Relaxed structures from a DFT study of the etch step HBr(g) → Br (on 2 Ga) + H (on 1 O) (HBr splitting its H-Br bond, starting over Ga and O) on bare β-Ga2O3(010)

They can include metastable forms, forms that only their symmetry keeps from distorting, and reference structures, such as a clean host or a free molecule. Many lattices were held, and may come from another functional. Learned potentials proposed many of the starting structures, and made any amorphous part.

A slab (1 Br, 48 Ga, 1 H and 72 O atoms), relaxed in r2SCAN+rVV10 with the first 40 atoms held:
122
Lattice="11.595 0 0 -2.9132 11.8541 0 0 0 25" pbc="T T F"
O 1.456 0.069 6.014
O 7.253 0.069 6.014
O 1.499 3.641 6.036
O 7.296 3.641 6.036
O 4.134 3.983 6
O 9.931 3.983 6
O -1.263 7.878 6.001
O 4.535 7.878 6.001
O 1.372 8.219 6.035
O 7.17 8.219 6.035
O 1.416 11.791 6.014
O 7.213 11.791 6.014
Ga 1.415 1.8 6.404
Ga 7.213 1.8 6.404
Ga -0.049 4.481 6.366
Ga 5.748 4.481 6.366
Ga 2.92 7.38 6.366
Ga 8.718 7.38 6.366
Ga 1.456 10.06 6.404
Ga 7.253 10.06 6.404
Ga 4.34 0.983 7.488
Ga 10.137 0.983 7.488
Ga 3.006 4.064 7.471
Ga 8.803 4.064 7.471
Ga -0.135 7.796 7.471
Ga 5.663 7.796 7.471
Ga -1.469 10.877 7.488
Ga 4.329 10.877 7.488
O 0.099 5.854 7.574
O 5.896 5.854 7.574
O 2.772 6.006 7.574
O 8.57 6.006 7.574
O 0.068 2.008 7.723
O 5.866 2.008 7.723
O 2.818 2.07 7.684
O 8.616 2.07 7.684
O 0.053 9.79 7.684
O 5.85 9.79 7.684
O 2.803 9.852 7.723
O 8.6 9.852 7.723
O -1.324 7.792 9.05
O 4.298 0.024 9.126
O 7.284 0.02 9.066
O 10.095 -0.001 9.098
O 1.571 3.879 9.117
O 4.189 4.093 9.064
O 9.972 4.053 9.057
O 4.492 7.795 9.073
O 1.297 7.983 9.106
O 7.127 7.988 9.144
O -1.421 11.832 9.123
O 7.331 3.879 9.161
Ga 0.002 4.894 9.184
Ga 5.796 4.962 9.222
Ga 8.666 6.92 9.203
Ga 2.863 6.957 9.19
Ga 1.526 9.969 9.223
Ga 1.335 1.889 9.256
Ga 7.107 1.915 9.271
Ga 7.358 9.96 9.272
Ga 2.991 4.044 10.55
Ga -0.132 7.804 10.527
Ga 10.123 0.982 10.634
Ga 8.797 3.968 10.562
Ga 5.697 7.894 10.556
O 5.863 9.804 10.633
Ga 4.322 10.869 10.56
Ga 4.302 1.01 10.689
O 8.572 2.02 10.668
O 2.766 2.066 10.666
O 0.035 5.904 10.694
O 8.603 5.882 10.703
O 2.888 5.984 10.728
O 0.097 9.8 10.663
O 2.724 9.952 10.735
Ga -1.445 10.877 10.696
O 5.957 1.795 10.797
O 0.138 1.864 10.754
O 5.831 5.998 10.75
O 8.537 10.01 10.789
O 4.261 3.978 12.03
O -1.382 7.873 12.023
O 7.265 3.797 12.149
O 1.507 3.913 12.081
O 10.034 3.908 12.098
O 1.371 7.968 12.072
O 7.246 8.028 12.16
Ga 1.425 9.955 12.214
O 4.24 0.014 12.285
O 10.023 0.023 12.269
Ga -0.033 4.948 12.315
Ga 5.795 4.937 12.313
Ga 8.718 6.844 12.3
Ga 2.917 6.947 12.333
O 4.426 8.133 12.25
O 4.394 11.65 12.26
O -1.334 11.846 12.289
Ga 1.315 1.925 12.354
Ga 6.992 1.785 12.454
Ga 7.611 9.993 12.497
Ga 4.454 10.048 13.159
Ga 8.672 4.083 13.408
Ga 2.941 4.171 13.364
Ga -0.068 7.717 13.359
Ga 10.14 1.419 13.463
Ga 5.923 7.685 13.479
Ga 4.21 1.21 13.744
O 2.792 2.363 13.676
O 0.114 9.533 13.662
O 0.142 1.996 13.815
O 8.56 2.233 13.782
O 8.634 5.827 13.8
O 2.898 5.901 13.804
O -0.016 5.994 13.798
O 5.785 5.959 13.811
O 2.745 9.747 13.762
Ga -1.28 10.753 13.807
O 5.849 1.845 13.892
O 5.997 9.506 13.919
O 8.719 9.996 13.951
H 2.392 10.171 14.555
Br 3 0 15.575

A slab (1 Br, 48 Ga, 1 H and 72 O atoms), relaxed in r2SCAN+rVV10 with the first 40 atoms held:
122
Lattice="11.595 0 0 -2.9132 11.8541 0 0 0 25" pbc="T T F"
O 1.456 0.069 6.014
O 7.253 0.069 6.014
O 1.499 3.641 6.036
O 7.296 3.641 6.036
O 4.134 3.983 6
O 9.931 3.983 6
O -1.263 7.878 6.001
O 4.535 7.878 6.001
O 1.372 8.219 6.035
O 7.17 8.219 6.035
O 1.416 11.791 6.014
O 7.213 11.791 6.014
Ga 1.415 1.8 6.404
Ga 7.213 1.8 6.404
Ga -0.049 4.481 6.366
Ga 5.748 4.481 6.366
Ga 2.92 7.38 6.366
Ga 8.718 7.38 6.366
Ga 1.456 10.06 6.404
Ga 7.253 10.06 6.404
Ga 4.34 0.983 7.488
Ga 10.137 0.983 7.488
Ga 3.006 4.064 7.471
Ga 8.803 4.064 7.471
Ga -0.135 7.796 7.471
Ga 5.663 7.796 7.471
Ga -1.469 10.877 7.488
Ga 4.329 10.877 7.488
O 0.099 5.854 7.574
O 5.896 5.854 7.574
O 2.772 6.006 7.574
O 8.57 6.006 7.574
O 0.068 2.008 7.723
O 5.866 2.008 7.723
O 2.818 2.07 7.684
O 8.616 2.07 7.684
O 0.053 9.79 7.684
O 5.85 9.79 7.684
O 2.803 9.852 7.723
O 8.6 9.852 7.723
O 1.491 0.004 9.103
O 4.285 0.037 9.123
O 7.271 0.028 9.07
O 10.094 0.002 9.098
O 1.592 3.89 9.146
O 4.193 4.091 9.113
O 9.981 4.072 9.055
O -1.322 7.753 9.055
O 4.497 7.769 9.074
O 1.292 7.958 9.09
Ga 1.337 1.916 9.213
O 7.344 3.895 9.165
Ga 0.019 4.897 9.19
Ga 5.804 4.974 9.24
Ga 2.859 6.947 9.186
Ga 8.66 6.9 9.217
O 7.127 7.966 9.153
Ga 1.522 9.967 9.214
Ga 7.089 1.929 9.274
Ga 7.361 9.952 9.278
Ga -0.135 7.78 10.534
Ga 4.34 10.817 10.535
Ga 10.071 0.987 10.628
Ga 8.835 3.981 10.567
Ga 3.036 4.06 10.643
Ga 5.686 7.895 10.567
O 0.093 9.758 10.609
O 5.891 9.797 10.59
Ga -1.423 10.843 10.637
Ga 4.29 1.041 10.681
O 0.059 1.96 10.655
O 2.734 2.103 10.714
O 8.545 2.057 10.68
O 0.077 5.87 10.728
O 8.592 5.875 10.735
O 2.888 5.981 10.735
O 2.757 9.883 10.675
O 5.908 1.893 10.777
O 5.818 5.981 10.799
O 8.554 9.999 10.78
O -1.377 7.847 12.032
Ga 1.217 1.911 12.146
O 10.07 3.895 12.119
O 1.361 7.981 12.056
O 1.288 11.784 12.126
O 1.579 0.039 12.154
O 4.188 4.002 12.235
O 7.28 8.084 12.236
O 4.44 8.194 12.205
Ga 1.472 9.902 12.171
O 4.474 11.727 12.157
O 10.084 0.07 12.268
O 7.236 3.773 12.262
O 1.575 3.859 12.302
Ga 8.707 6.847 12.342
Ga 2.952 7.035 12.273
Ga 6.978 1.801 12.416
Ga 0.002 4.947 12.367
Ga 5.777 4.946 12.396
Ga 7.682 10.038 12.522
Ga 4.399 10.264 13.291
Ga -0.067 7.746 13.384
Ga 10.25 1.426 13.512
Ga 8.709 4.063 13.451
Ga 5.869 7.779 13.477
Ga 2.942 4.405 13.614
O 0.112 9.563 13.628
Ga -1.167 10.905 13.748
O 0.331 1.89 13.789
O 8.648 5.808 13.822
O -0.009 6.017 13.824
O 5.783 6.048 13.834
O 2.87 6.174 13.82
O 2.664 10.303 13.794
Ga 4.794 0.23 13.868
O 5.872 1.634 13.878
O 8.679 2.234 13.86
O 5.957 9.603 13.913
O 8.794 10.202 13.964
O 3.06 0.128 14.708
H 2.78 1.013 15.023
Br 3.021 3.217 15.565

A slab (1 Br, 48 Ga, 1 H and 72 O atoms), relaxed in r2SCAN+rVV10 with the first 40 atoms held:
122
Lattice="11.595 0 0 -2.9132 11.8541 0 0 0 25" pbc="T T F"
O 1.456 0.069 6.014
O 7.253 0.069 6.014
O 1.499 3.641 6.036
O 7.296 3.641 6.036
O 4.134 3.983 6
O 9.931 3.983 6
O -1.263 7.878 6.001
O 4.535 7.878 6.001
O 1.372 8.219 6.035
O 7.17 8.219 6.035
O 1.416 11.791 6.014
O 7.213 11.791 6.014
Ga 1.415 1.8 6.404
Ga 7.213 1.8 6.404
Ga -0.049 4.481 6.366
Ga 5.748 4.481 6.366
Ga 2.92 7.38 6.366
Ga 8.718 7.38 6.366
Ga 1.456 10.06 6.404
Ga 7.253 10.06 6.404
Ga 4.34 0.983 7.488
Ga 10.137 0.983 7.488
Ga 3.006 4.064 7.471
Ga 8.803 4.064 7.471
Ga -0.135 7.796 7.471
Ga 5.663 7.796 7.471
Ga -1.469 10.877 7.488
Ga 4.329 10.877 7.488
O 0.099 5.854 7.574
O 5.896 5.854 7.574
O 2.772 6.006 7.574
O 8.57 6.006 7.574
O 0.068 2.008 7.723
O 5.866 2.008 7.723
O 2.818 2.07 7.684
O 8.616 2.07 7.684
O 0.053 9.79 7.684
O 5.85 9.79 7.684
O 2.803 9.852 7.723
O 8.6 9.852 7.723
O 4.303 0.03 9.124
O 7.288 0.013 9.086
O 10.087 0.008 9.1
O 1.577 3.874 9.111
O 9.991 4.044 9.054
O 4.202 4.07 9.053
O -1.318 7.787 9.057
O 4.49 7.796 9.059
O 1.299 7.982 9.109
O 7.128 7.988 9.147
O -1.421 11.833 9.126
Ga 7.104 1.908 9.238
O 7.357 3.871 9.153
Ga 0.018 4.903 9.186
Ga 5.807 4.941 9.207
Ga 8.667 6.925 9.209
Ga 2.863 6.957 9.19
Ga 1.53 9.969 9.247
Ga 1.335 1.888 9.252
Ga 7.366 9.958 9.277
Ga 3.007 4.037 10.54
Ga 8.825 3.996 10.546
Ga -0.121 7.821 10.543
Ga 10.133 0.982 10.634
Ga 5.672 7.879 10.554
O 5.896 9.807 10.644
Ga 4.345 10.833 10.582
Ga 4.303 1.021 10.676
O 8.559 2.035 10.704
O 2.764 2.069 10.669
O 0.026 5.902 10.701
O 8.614 5.888 10.718
O 2.864 5.953 10.706
O 5.869 5.974 10.716
O 0.117 9.801 10.676
O 2.739 9.96 10.732
Ga -1.419 10.866 10.698
O 0.135 1.879 10.75
O 5.936 1.861 10.762
O 8.537 10.04 10.797
O 4.279 3.977 12.031
O -1.383 7.872 12.031
O 1.513 3.901 12.09
O 10.039 3.887 12.102
O 1.375 7.952 12.082
O 4.447 7.985 12.127
O 7.253 3.811 12.188
O 7.235 8.035 12.171
O 4.439 11.763 12.226
O 1.6 0 12.295
O 4.279 0.033 12.266
O 10.028 0.069 12.277
Ga 7.13 1.828 12.263
Ga 1.314 1.927 12.346
Ga -0.023 4.946 12.317
Ga 5.785 4.987 12.303
Ga 2.916 6.921 12.318
Ga 8.702 6.872 12.318
Ga 1.555 9.932 12.33
Ga 7.535 10.003 12.472
Ga 8.69 4.115 13.407
Ga 2.952 4.161 13.357
Ga -0.06 7.709 13.365
Ga 5.828 7.732 13.423
Ga 4.35 10.301 13.366
Ga 10.15 1.46 13.466
O 2.832 2.351 13.677
O 0.079 9.521 13.66
Ga 4.098 1.054 13.774
O 5.834 1.774 13.824
O 0.151 2.037 13.819
O 8.54 2.251 13.814
O 8.667 5.844 13.817
O 2.911 5.883 13.804
O -0.009 5.981 13.803
O 5.829 5.994 13.812
O 5.935 9.575 13.817
O 2.722 9.889 13.8
Ga -1.327 10.689 13.761
O 8.641 10.033 13.942
H 6.313 1.903 14.651
Br 0.064 11.827 15.605

A slab (1 Br, 48 Ga, 1 H and 72 O atoms), relaxed in r2SCAN+rVV10 with the first 40 atoms held:
122
Lattice="11.595 0 0 -2.9132 11.8541 0 0 0 25" pbc="T T F"
O 1.456 0.069 6.014
O 7.253 0.069 6.014
O 1.499 3.641 6.036
O 7.296 3.641 6.036
O 4.134 3.983 6
O 9.931 3.983 6
O -1.263 7.878 6.001
O 4.535 7.878 6.001
O 1.372 8.219 6.035
O 7.17 8.219 6.035
O 1.416 11.791 6.014
O 7.213 11.791 6.014
Ga 1.415 1.8 6.404
Ga 7.213 1.8 6.404
Ga -0.049 4.481 6.366
Ga 5.748 4.481 6.366
Ga 2.92 7.38 6.366
Ga 8.718 7.38 6.366
Ga 1.456 10.06 6.404
Ga 7.253 10.06 6.404
Ga 4.34 0.983 7.488
Ga 10.137 0.983 7.488
Ga 3.006 4.064 7.471
Ga 8.803 4.064 7.471
Ga -0.135 7.796 7.471
Ga 5.663 7.796 7.471
Ga -1.469 10.877 7.488
Ga 4.329 10.877 7.488
O 0.099 5.854 7.574
O 5.896 5.854 7.574
O 2.772 6.006 7.574
O 8.57 6.006 7.574
O 0.068 2.008 7.723
O 5.866 2.008 7.723
O 2.818 2.07 7.684
O 8.616 2.07 7.684
O 0.053 9.79 7.684
O 5.85 9.79 7.684
O 2.803 9.852 7.723
O 8.6 9.852 7.723
O 4.303 0.03 9.124
O 7.288 0.011 9.087
O 10.086 0.008 9.1
O 1.576 3.874 9.11
O 9.991 4.045 9.053
O 4.201 4.07 9.054
O -1.318 7.787 9.057
O 4.491 7.796 9.06
O 1.299 7.982 9.11
O 7.128 7.988 9.146
O -1.422 11.833 9.127
Ga 7.104 1.906 9.239
O 7.356 3.871 9.153
Ga 0.018 4.903 9.186
Ga 5.806 4.94 9.207
Ga 8.667 6.925 9.209
Ga 2.863 6.958 9.19
Ga 1.53 9.97 9.247
Ga 1.336 1.888 9.252
Ga 7.365 9.959 9.275
Ga 3.004 4.037 10.54
Ga 8.824 3.996 10.544
Ga -0.122 7.822 10.544
Ga 10.131 0.984 10.633
Ga 5.673 7.878 10.555
O 5.896 9.808 10.647
Ga 4.345 10.833 10.585
Ga 4.302 1.021 10.677
O 0.134 1.88 10.749
O 8.558 2.037 10.703
O 2.762 2.068 10.67
O 0.024 5.902 10.701
O 8.611 5.887 10.717
O 2.861 5.952 10.705
O 5.868 5.972 10.716
O 0.116 9.802 10.677
O 2.737 9.962 10.734
Ga -1.422 10.865 10.699
O 5.936 1.86 10.763
O 8.535 10.038 10.795
O 4.276 3.975 12.032
O -1.385 7.871 12.031
O 1.511 3.9 12.088
O 10.036 3.888 12.101
O 1.371 7.951 12.082
O 4.444 7.981 12.123
O 7.247 3.81 12.194
O 7.23 8.034 12.17
O 4.438 11.765 12.228
O 1.596 -0.001 12.296
O 4.276 0.034 12.267
O 10.026 0.072 12.275
Ga 7.126 1.83 12.268
Ga 1.312 1.926 12.346
Ga -0.025 4.945 12.316
Ga 5.78 4.988 12.305
Ga 2.913 6.92 12.317
Ga 8.698 6.873 12.317
Ga 1.548 9.932 12.33
Ga 7.524 10.003 12.465
Ga 8.689 4.118 13.407
Ga 2.946 4.16 13.357
Ga -0.063 7.706 13.366
Ga 5.822 7.733 13.423
Ga 4.343 10.308 13.371
Ga 10.147 1.463 13.465
O 2.826 2.352 13.68
O 0.073 9.519 13.661
Ga 4.09 1.051 13.777
O 5.831 1.757 13.829
O 0.147 2.041 13.818
O 8.537 2.254 13.814
O 8.662 5.846 13.816
O 2.905 5.883 13.802
O -0.012 5.978 13.802
O 5.823 5.995 13.813
O 5.927 9.575 13.815
O 2.716 9.886 13.8
Ga -1.337 10.685 13.76
O 8.631 10.029 13.935
H 6.275 1.984 14.654
Br 0.048 11.826 15.605
